{"formula": "B-doped Σ5 (310)[001] symmetric tilt grain boundary in fcc Ir", "case": "interstitial site, solute coverage 1.07 atoms/nm²", "xc": "DFT (r2SCAN)", "nearest-neighbour B–Ir spacing (minimum) [angstrom]": 2.07, "Bader charge on the boron solute [e]": 0.38, "expansion normal to the boundary relative to the clean boundary [angstrom]": 0.04}